formula & space group & case & functional & result \\
\hline
InSnBi & P3m1 & (11-20) surface, 3.4 Å film & r2SCAN meta-GGA & electron work function 4.15 eV \\
RbAlO2 & I-42d & (110) surface, 7.9 Å film & r2SCAN meta-GGA & electron affinity (EA) 1.39 eV \\